DFT results

Within rev-vdW-DF2, the reaction Rh(C2H4)2(Cp)* + O* → Rh(C2H4)2* + cyclo[CH(O)CHCHCHCH]* on Rh(111) precovered with 5.1 O per nm² (1.57 nm² of surface per periodic cell) (remark: this method missed its lab check on clean surfaces' barriers; only an estimate, as no saddle converged) is found to have an activation energy relative to the separately adsorbed reactants of 1.37 eV.